1. nickel(IV) oxide, F replacing O (F$_{O}$) in a sheet, site fraction 1/24: DFT-HSE06 (remark: doubtful) electron affinity 7.13 eV
2. α-cristobalite germanium(IV) oxide (space group P4$_{1}$2$_{1}$2), (100)-oriented surface, 10.0 Å thick film: DFT-r2SCAN electron affinity 4.60 eV
3. LiAgMoO$_{4}$ (space group I$\bar{4}$), (100)-oriented surface, 12.6 Å thick film: r2SCAN+rVV10 electron affinity 3.97 eV
4. Cd$_{2}$OSe (space group Cmc2$_{1}$), (110)-oriented surface, 3.6 Å thick film: HSEsol (remark: doubtful: this k-mesh is coarse for a metal) electron affinity 3.63 eV
5. SnSeS, sheet: DFT-PBEsol electron affinity 5.33 eV
6. WTiO4 (space group P21), (001) surface, 10.1 Å film: DFT-r2SCAN electron affinity 5.83 eV
7. Cs$_{2}$BaCd$_{2}$Te$_{4}$ (space group C2/m), (010)-oriented surface, 9.4 Å thick film: SCAN+rVV10 electron affinity 2.59 eV
8. Ca$_{6}$Sn$_{2}$O (space group P$\bar{3}$m1), (10$\bar{1}$0)-oriented surface, 11.9 Å thick film: DFT-r2SCAN electron affinity 3.31 eV